Calculated properties

Compound, System, Functional, Remark, Result
inward diffusion of H at the Mo(111) surface, "the most weakly bound atom of an adsorbed layer of 9.7 H atoms/nm² (5 per cell), with the others left on the surface, from its most stable site on the surface to that up to 2.15 Å deep", BEEF-vdW on rescaled rev-vdW-DF2 geometries, not checked against measurements, overall activation barrier Ea (not ZPE-corrected) 1.20 eV
Ru(10-10) with its terrace covered by 9.8 O per nm², "etch step *RuO + *O → RuO2(g) (the Ru is an adatom, and takes O from the terrace), cell area 0.92 nm²", r2SCAN+rVV10, not checked against measurements; a structure isn't fully relaxed; another form of the site takes a further ligand with no barrier; its electronic state is in doubt; r2SCAN+rVV10's magnetism here may be an artefact; the open-shell product is less sure, "effective barrier including desorption, defined as the largest rise from any state to a later state 3.10 eV"
chlorinated α-Al2O3(0001) with 5.1 terminal Cl and 5.1 bridging OH per nm², "reaction O-H* + HfCl4 → O-HfCl3* + HCl (first ligand exchange), simulation cell of area 1.37 nm²", rev-vdW-DF2//r2SCAN+rVV10, r2SCAN+rVV10 missed its lab check on barriers; includes a rearrangement after desorption, "overall barrier for reaction and desorption, taken as the largest uphill energy difference from any earlier to any later state 1.91 eV"
bare amorphous HfO2, "etch step *Hf + *OH + HF(g) → *Hf-F + H2O(g) (HF turning OH into H2O; once the site has reacted with 1 HF), 1.19 nm² cell", r2SCAN+rVV10, not checked against measurements; a higher saddle may lie on the way; one patch of a glass that a learned potential made, "effective barrier including desorption, defined as the largest rise from any state to a later state 0.52 eV"
diffusion of subsurface F toward the Rh(100) surface, "areal density 1.7 F nm⁻², outward hop from the lowest-energy site between 2.15 and 4.3 Å deep to the lowest-energy on-surface site", r2SCAN+rVV10 on rescaled rev-vdW-DF2 geometries, not checked against measurements; the saddle leads to a state with a displaced host atom, overall activation barrier Ea (not ZPE-corrected) 0.03 eV
near-surface B diffusion into the Al-terminated NiAl(100) slab, "1.5 B/nm², most stable site at depth ≤ 2.15 Å → most stable site at 2.15–4.3 Å depth", BEEF-vdW on rescaled rev-vdW-DF2 geometries, "not checked against measurements; a host atom moved far off its site; metastable, as a structure with a displaced host atom lies lower; run without spin, though it may be magnetic; a lower route may have been missed", overall activation barrier Ea (not ZPE-corrected) 0.88 eV
O diffusion from a deeper to a shallower site at Si/Ti-terminated Ti5Si3(0001), "weakest-bound of 5 O adatoms per supercell (10.4 atoms/nm²), from its preferred site 2.15 to 4.3 Å below the surface to its preferred subsurface site in the top 2.15 Å, others still adsorbed", r2SCAN+rVV10 on rescaled rev-vdW-DF2 geometries, not checked against measurements; the slab may have a lower magnetic state, overall activation barrier Ea (not ZPE-corrected) 2.88 eV
TMS-functionalized amorphous SiO2 with 2.1 O-TMS groups/nm² and 2.1 OH groups/nm², "etch step (*O)3Si(OH) + HF(g) + H2O(g) → (*O)2SiF(OH) + *OH + H2O(g) (HF breaking the Si-O back bond, with H2O as the proton's relay), initial coordination shell of the reacting Si: 4 O at 1.60, 1.61, 1.62 and 1.65 Å, scissile bond 1.61 Å, supercell area 1.45 nm²", HSE06-D3(BJ)//r2SCAN+rVV10 with a ωB97M-V cluster correction, r2SCAN+rVV10 missed its lab check on barriers; a better way to the gas may need less; a higher saddle may lie on the way; a lower path may exist; one patch of a glass that a learned potential made; one site of one small amorphous model, "overall reaction barrier, taken as the greatest climb from any state to a later one on the energy profile including desorption 1.86 eV"
bare bixbyite Y2O3(111), "etch step *OH + *OH → *O + H2O(g) (H2O forming from OH and a neighbouring OH; once the site has reacted with 2 HBr), 1.94 nm² cell", HSE06-D3(BJ)//r2SCAN+rVV10, not checked against measurements; a better way to the gas may need less; the initial surface may have a lower form; the saddle may be that of another motion, "overall reaction barrier, taken as the greatest climb from any state to a later one on the energy profile including desorption 3.45 eV"
(2×1)-reconstructed Si(100) surface with each dimer atom capped by a single H, "etch step (*Si)2(*SiH)Si• + CCl4(g) → (*Si)2(*SiH)SiCl + CCl3(g) (the dangling bond taking Cl from CCl4), in-plane cell area of 1.18 nm²", rev-vdW-DF2//r2SCAN+rVV10, r2SCAN+rVV10 missed its lab check on barriers; no saddle was found; semilocal DFT tends to lower or remove radicals' barriers; the barrier from the intact adsorbed state is unknown, "overall reaction barrier, taken as the greatest climb from any state to a later one on the energy profile including desorption 0.22 eV"